Simulation summary

harmonic transition-state theory on RPBE//rev-vdW-DF2 predicts that the surface reaction Si3H8_ads + Cl_ads → SiH3SiH2SiH2_ads + HCl_ads on Si-terminated Mo5Si3(110) (remark: a bond is so stretched that an adsorbate may be little more than its pieces; only an estimate, as no saddle converged; a reactant or product has no intact minimum) has a log₁₀(k_−1/s⁻¹), reverse step, per site with θ = 1 for each reacting adsorbate, T = 300 °C of 10.3. harmonic transition-state theory on RPBE//rev-vdW-DF2 gives SiI3OCH(CH3)2* decomposition to SiI2OCH(CH3)2* + I* on the Si termination of C49-TiSi2(021) in the a < c < b cell setting a log₁₀(k_−1/s⁻¹), reverse step, per site with θ = 1 for each reacting adsorbate, T = 300 °C of 2.7 and a log10 of the reactive sticking coefficient at 300 °C of -10.5. harmonic transition-state theory on RPBE//rev-vdW-DF2 gives SiF(CH3)3* → Si(CH3)3* + F* on W(110) a log₁₀(k_−1/s⁻¹), reverse step, per site with θ = 1 for each reacting adsorbate, T = 300 °C of 4.1 and a log10 of the reactive sticking coefficient at 300 °C of -15.6. harmonic transition-state theory on RPBE//rev-vdW-DF2 predicts that bond scission in Mo(CO)4* to give Mo(CO)3* and CO* on a β-Mo2N(001) slab terminated by Mo and N atoms (remark: the saddle has no imaginary mode on a rigid slab) has a log₁₀(k_−1/s⁻¹), reverse step, per site with θ = 1 for each reacting adsorbate, T = 300 °C of 10.1. harmonic transition-state theory on rev-vdW-DF2 gives the reaction NiCp(NO)* → Ni(cyclo[CCHCHCHCH])(NO)* + H* on Ni(111) (remark: this method missed its lab check on barriers; a ligand is bound by another atom than usual) a log₁₀(k_−1/s⁻¹), reverse step, per site with θ = 1 for each reacting adsorbate, T = 300 °C of 1.9. harmonic transition-state theory on rev-vdW-DF2 gives the formation of SiH3SiH2* and HCl* from Si2H6* and Cl* on the Si-terminated (011) facet of IrSi (unit cell with b < a < c) (remark: this method missed its lab check on barriers; an adsorbate has partly split) a log₁₀(k_−1/s⁻¹), reverse step, per site with θ = 1 for each reacting adsorbate, T = 300 °C of -2.3. harmonic transition-state theory on RPBE//rev-vdW-DF2 gives Al(iPr-amd)(CH3)2* dissociation on Al/Co-terminated CoAl(110) (forming Al(CH3)2* + iPr-amd*) (iPr-amd: N,N'-diisopropylacetamidinate) a log₁₀(k_−1/s⁻¹), reverse step, per site with θ = 1 for each reacting adsorbate, T = 300 °C of 8.8 and a log10 of the reactive sticking coefficient at 300 °C of -19.7. harmonic transition-state theory on rev-vdW-DF2 gives the reaction Pt(CH3)2(CO)* → Pt(CH3)2* + CO* on Si-terminated PtSi(011) (axes b < a < c) (remark: this method missed its lab check on barriers; a pose with a barely broken bond is lower) a log₁₀(k_−1/s⁻¹), reverse step, per site with θ = 1 for each reacting adsorbate, T = 300 °C of 9.2. harmonic transition-state theory on RPBE//rev-vdW-DF2 predicts that Mo–Cl bond scission in MoCl* to give Mo* and Cl* on Si-modified Mo(321) (16.2 Si adatoms per nm²) (1.11 nm² of surface per periodic cell) (remark: the surface itself rearranges; the layer rearranges into a higher form than its reference, and a lower one may exist) has a log₁₀(k_−1/s⁻¹), reverse step, per site with θ = 1 for each reacting adsorbate, T = 300 °C of 9.2. harmonic transition-state theory on r2SCAN+rVV10//rev-vdW-DF2 gives the reaction Cu(cod)* → Cu(cyclo[CCH2CH2CHCHCH2CH2CH])* + H* on Al-terminated θ-CuAl2(001) (cod: 1,5-cyclooctadiene) (remark: the same calculation in rev-vdW-DF2 missed its lab check on barriers; the surface itself rearranges) a log₁₀(k_−1/s⁻¹), reverse step, per site with θ = 1 for each reacting adsorbate, T = 300 °C of 7.1. harmonic transition-state theory on RPBE//rev-vdW-DF2 gives the reaction Al(N(CH3)2)2(acac)* → Al(N(CH3)2)(acac)* + N(CH3)2* on Al/Rh-terminated RhAl(110) (acac: acetylacetonate) a log₁₀(k_−1/s⁻¹), reverse step, per site with θ = 1 for each reacting adsorbate, T = 300 °C of 1.0 and a log10 of the reactive sticking coefficient at 300 °C of -14.6. harmonic transition-state theory on RPBE//rev-vdW-DF2 gives the dissociation of adsorbed SiCl3I into adsorbed SiCl3 and I on the Co/Si-terminated CoSi(100) surface a log₁₀(k_−1/s⁻¹), reverse step, per site with θ = 1 for each reacting adsorbate, T = 300 °C of -0.7 and a log10 of the reactive sticking coefficient at 300 °C of -7.2. harmonic transition-state theory on optB88-vdW//rev-vdW-DF2 predicts that H2O2* → OOH* + H* on Rh(111) (remark: the same calculation in rev-vdW-DF2 missed its lab check on barriers; a bond is so stretched that an adsorbate may be little more than its pieces; only an estimate, as no saddle converged; further bonds break past the saddle) has a log₁₀(k_−1/s⁻¹), reverse step, per site with θ = 1 for each reacting adsorbate, T = 300 °C of 5.4. harmonic transition-state theory on r2SCAN+rVV10//rev-vdW-DF2 predicts that HCN(ads) → CH(ads) + N(ads) on Si-terminated CoSi2(111) (remark: the same calculation in rev-vdW-DF2 missed its lab check on barriers; the surface itself rearranges) has a log₁₀(k_−1/s⁻¹), reverse step, per site with θ = 1 for each reacting adsorbate, T = 300 °C of 3.3. harmonic transition-state theory on RPBE//rev-vdW-DF2 gives the reaction AlH3Cl* + TiCl3* → TiHCl3* + AlH2Cl* on Al-terminated γ-TiAl(110) (remark: a bond is so stretched that an adsorbate may be little more than its pieces) a log₁₀(k_−1/s⁻¹), reverse step, per site with θ = 1 for each reacting adsorbate, T = 300 °C of 10.0. harmonic transition-state theory on RPBE//rev-vdW-DF2 gives SiCl(CH3)3* → Si(CH3)3* + Cl* on Ir(111) a log₁₀(k_−1/s⁻¹), reverse step, per site with θ = 1 for each reacting adsorbate, T = 300 °C of 1.5 and a log10 of the reactive sticking coefficient at 300 °C of -17.0. harmonic transition-state theory on rev-vdW-DF2 gives the Langmuir–Hinshelwood step TiCl* + H* → Ti* + HCl* on Al-terminated Al3Ti(110) (remark: this method missed its lab check on barriers) a log₁₀(k_−1/s⁻¹), reverse step, per site with θ = 1 for each reacting adsorbate, T = 300 °C of 11.9. harmonic transition-state theory on optB88-vdW//rev-vdW-DF2 gives the reaction SiBrI3* → SiI3* + Br* on Si-terminated tetragonal WSi2(112) (remark: the same calculation in rev-vdW-DF2 missed its lab check on barriers; the barrier may be far too high, as the path may not begin at the reactant's lowest pose; the saddle is mainly another motion than the bond's breaking; further bonds break past the saddle) a log₁₀(k_−1/s⁻¹), reverse step, per site with θ = 1 for each reacting adsorbate, T = 300 °C of 1.7 and a log10 of the reactive sticking coefficient at 300 °C of 0.0. harmonic transition-state theory on rev-vdW-DF2 gives Ru(PF3)2(a) → Ru(PF3)(a) + PF3(a) at the Al-terminated RuAl(100) surface (remark: this method missed its lab check on barriers; an adsorbate has partly split) a log₁₀(k_−1/s⁻¹), reverse step, per site with θ = 1 for each reacting adsorbate, T = 300 °C of -0.4. harmonic transition-state theory on rev-vdW-DF2 predicts that the reaction H2O* + O* → 2 OH* on Si-terminated tetragonal MoSi2(112) precovered with 14.5 O per nm² (1.24 nm² of surface per periodic cell) (remark: this method missed its lab check on clean surfaces' barriers; the surface itself rearranges; the layer rearranges into a lower form than its reference; the layer has a lower arrangement that the search missed; may include a further rebuilding of the surface) has a log₁₀(k_−1/s⁻¹), reverse step, per site with θ = 1 for each reacting adsorbate, T = 300 °C of 11.1. harmonic transition-state theory on RPBE//rev-vdW-DF2 gives the reaction Co(CO)3(NO)* + O* → Co(CO)2(NO)* + CO2* on Co(0001) (remark: only an estimate, as no saddle converged) a log₁₀(k_−1/s⁻¹), reverse step, per site with θ = 1 for each reacting adsorbate, T = 300 °C of -3.2. harmonic transition-state theory on rev-vdW-DF2 predicts that the surface reaction OH(ads) → H(ads) + O(ads) on Si-terminated NbSi2(10-12) (remark: this method missed its lab check on barriers; the surface itself rearranges) has a log₁₀(k_−1/s⁻¹), reverse step, per site with θ = 1 for each reacting adsorbate, T = 300 °C of 0.3. harmonic transition-state theory on rev-vdW-DF2 predicts that Ru(cyclo-C(CHCH3)CHCHCHCHCH)(CH2CHCHCH2)* → Ru(CH2CHCHCH2)* + cyclo-C(CHCH3)CHCHCHCHCH* on Ru(10-11) (remark: this method missed its lab check on barriers; no saddle, and the path may rise further) has a log₁₀(k_−1/s⁻¹), reverse step, per site with θ = 1 for each reacting adsorbate, T = 300 °C of 8.3. harmonic transition-state theory on rev-vdW-DF2 gives the reaction COH* → OH* + C* on Al-terminated Al3Ta(110) (remark: this method missed its lab check on barriers; a lower minimum than the products' lies just after the saddle) a log₁₀(k_−1/s⁻¹), reverse step, per site with θ = 1 for each reacting adsorbate, T = 300 °C of -1.6.